[r²SCAN+rVV10] layered hexagonal (held flat) AlN with Li on 12.5% of the cation sites and V on 12.5% of the cation sites, stress-free, one quasi-random Al36Li6V6N48 cell (remark: not checked against measurements): lattice constant a = 3.305 Å, lattice constant c = 4.162 Å